At the r2SCAN level, the (010) surface of CsBr3 in Pnma (13.1 Å film) shows a surface energy of 0.08 J/m2.
According to PET-OMat-S (machine-learned potential), Mo2CoNi4Cu in P4/mmm has an atomic volume of 12.0 Å³/atom.
According to r2SCAN, the Ga2Pt4Ca3 (001) surface in C2/m (16.9 Å slab) has an average nearest-neighbour interatomic distance of 2.668 Å, a vertical distance between the film's topmost and bottommost nuclei of 15.13 Å and a separation of the closest pair of atoms of 2.503 Å.
At the r2SCAN level, In4CdRh6Mn in Cmmm shows a magnetization M of 0.40 μB/atom.
At the MS-B86bl level, the NiPdCo3 (010) surface in Cmcm (11.2 Å slab) shows a DOS within ~0.2 eV of EF of 0.786 states/eV per atom, a spin polarisation near the Fermi level of -59.45 % and a largest on-site spin moment of 1.918 μ_B.
At the PBEsol level, the (110) surface of MnCu2Ga in Fm-3m (4.1 Å film) shows an average nearest-neighbour interatomic distance of 2.521 Å, a vertical distance between the film's topmost and bottommost nuclei of 2.285 Å and a separation of the closest pair of atoms of 2.511 Å.
According to MACE-MPA-0 (machine-learned potential), the point defect V(Pt)^{×} (4-fold site) in AgPt3La2Ge4 in P-4m2 (30-atom simulation cell, with respect to the elemental phases) has an energy of formation of 1.87 eV.
According to PBEsol, the CoRuTa (10-10) surface in P63/mmc (14.6 Å slab) has an E_vac − EF of 4.12 eV.
At the r2SCAN level, the point defect B(i)^{×} in Ga3Zn8Sr3 in C2/m (28-atom simulation cell) shows a max. displacement of host atoms of 1.864 Å.
According to AM05, a neutral Al-on-Zn antisite in ZnAl in P4/nmm (32-atom cell) (remark: doubtful) has a DOS within ~0.4 eV of EF of 0.345 states/eV per atom.
At the rVV10 level, Rb3SbF6 in R3 shows a computed width of the largest electronic gap close to EF of 4.201 eV and a computed energy gap between occupied and unoccupied states of 4.201 eV.
According to r2SCAN, Ti2ZrHfN4 in R-3m has a DOS within ~0.4 eV of EF of 0.380 states/eV per atom.